Calculations on the band of the bend of OH bonded to Hf and Sn (mixed with the Sn-O stretch of OH bonded to Hf and Sn; the lower in wavenumber of 2 such; one mode per cell) at the reacting site after the step Sn-O-H* + HfCl4 → Sn-O-HfCl3* + HCl (earlier: SnCl4 binds at O-H and loses Cl as HCl, then H2O replaces the grafted group's Cl with OH, releasing HCl (three times)) on hydroxylated (101) face of α-cristobalite SiO$_2$ with 4.9 OH nm⁻² present as single silanols (1.6 nm² cell) with DFT-PBEsol (remark: not checked against measurements; the product may have lower forms; less sure, as it couples to atoms that were held) yield an infrared intensity (per cell, field normal to the surface) of 51 km/mol.
Calculations on the band of the bend of OH bonded to Ga and In (the highest in wavenumber of 3 such; 2 modes per cell) at the reacting site after the step O-H* + MoO2Cl2 → O-MoO2Cl* + HCl on a-InGaZnO$_4$ with 6.9 surface OH sites per nm² (1.2 nm² cell) with rev-vdW-DF2 (remark: not checked against measurements; one small patch, and a learned potential made the glass; the product may have lower forms) yield an infrared intensity (per cell, field normal to the surface) of 4.2 km/mol.
Calculations on the band of the C-H stretch of CH bonded to two C and Hf (10 modes per cell) at the reacting site after the step O-H* + HfCp2Cl2 → O-Hf(C5H5)2Cl* + HCl on hydroxylated monoclinic HfO2(-111), with 2.3 terminal OH and 2.3 bridging OH per nm² (1.3 nm² cell) with rev-vdW-DF2 (remark: not checked against measurements; the product may have lower forms) yield an infrared intensity (per cell, field normal to the surface) of 19 km/mol.
Calculations on the band of the antisymmetric N-H stretch of NH2 bonded to Hf (the lower in wavenumber of 2 such; one mode per cell) at the reacting site after the step N-H* + N-Hf(NH2)3* → (N)2Hf(NH2)2* + NH3 (earlier: HfCl4 binds at N-H and loses Cl as HCl, then NH3 replaces the grafted group's Cl with NH2, releasing HCl (three times)) on β-Si3N4(0001) with 6.0 NH2 and 6.0 NH per nm² (1.5 nm² cell) with DFT-PBEsol (remark: not checked against measurements; the product may have lower forms; rough, from few k-points) yield an infrared intensity (per cell, summed over both in-plane directions) of 0.7 km/mol.
Calculations on the band of the bend of GeH bonded to Ge and two Si (2 modes per cell) at the reacting site after the step SiH2* → SiH* + H* (bridging neighbouring atoms of two dimers in one row (Ge and Ge)) on otherwise clean Si(001)-2×1 with a top layer of Ge (2.4 nm² cell) with DFT-PBEsol (remark: not checked against measurements; the product may have lower forms) yield an infrared intensity (per cell, field normal to the surface) of 0.0 km/mol.
Calculations on the band of the Si-C stretch of CH3 bonded to Si (one mode per cell) at the reacting site after the step SiHMe3 → SiMe3* + H* on Mo(110) (clean) (1.1 nm² cell) with DFT-PBEsol (remark: not checked against measurements; the product may have lower forms) yield an infrared intensity (per cell, field normal to the surface) of 3.0 km/mol.
With rev-vdW-DF2, we obtain for the band of the bend of OH bonded to two Al (the 3rd highest in wavenumber of 3 such; one mode per cell) at the reacting site after the step O-H* + O-Hf(OH)3* → (O)2Hf(OH)2* + H2O (earlier: HfCl4 binds at O-H and loses Cl as HCl, then H2O replaces the grafted group's Cl with OH, releasing HCl (three times)) on hydroxylated α-Al2O3(0001), with 15.3 bridging OH per nm² (1.4 nm² cell) (remark: not checked against measurements; the product may have lower forms; less sure, as it couples to atoms that were held) an infrared intensity (per cell, field normal to the surface) of 9.4 km/mol.
With r2SCAN+rVV10, we obtain for the band of the antisymmetric Mo-O stretch of O bonded to Mo and Ru (one mode per cell) at the reacting site before the step MoO2Cl* → MoO2* + Cl* (earlier: MoO2Cl2 dissociates at its bond to Cl) on Ru(0001) (clean) (1.0 nm² cell) (remark: not checked against measurements) an infrared intensity (per cell, field normal to the surface) of 0.0 km/mol.
Calculations on the band of the umbrella of CH3 bonded to Al and Rh (one mode per cell) at the reacting site before the step Cl* + AlMe2* → AlMe2Cl (earlier: AlMe2Cl monomer dissociates at its bond to Cl) on Rh(111) (clean) (1.0 nm² cell) with rev-vdW-DF2 (remark: not checked against measurements) yield an infrared intensity (per cell, field normal to the surface) of 0.2 km/mol.
Calculations on the band of the symmetric N-H stretch of NH2 bonded to Al and Hf (one mode per cell) at the reacting site before the step N-H* + N-Hf(NH2)3* → (N)2Hf(NH2)2* + NH3 (earlier: HfCl4 binds at N-H and loses Cl as HCl, then NH3 replaces the grafted group's Cl with NH2, releasing HCl (three times)) on AlN(10-10), with one NH2 on each top Al and one H on each top N (0.9 nm² cell) with DFT-PBEsol (remark: not checked against measurements; another conformer than in r2SCAN+rVV10; rough, from few k-points) yield an infrared intensity (per cell, summed over both in-plane directions) of 3.9 km/mol.
Calculations on the band of the umbrella of CH3 bonded to N (mixed with the antisymmetric deformation of CH3 bonded to Si; 2 modes per cell) at the reacting site after the step SiMe3(NMe2) → SiMe3* + NMe2* on bare InP(110) (1.5 nm² cell) with rev-vdW-DF2 (remark: not checked against measurements; the product may have lower forms) yield an infrared intensity (per cell, field normal to the surface) of 4.8 km/mol.
With rev-vdW-DF2, we obtain for the band of the rock of CH3 bonded to N (mixed with the antisymmetric N-C stretch of CH3 bonded to N; the 3rd highest in wavenumber of 3 such; 7 modes per cell) at the reacting site after the step Hf(NMe2)4 → Hf(NMe2)3* + NMe2* on clean p(2×2)-reconstructed Ge(100) surface with asymmetric dimers (1.3 nm² cell) (remark: not checked against measurements; the product may have lower forms) an infrared intensity (per cell, field normal to the surface) of 2.1 km/mol.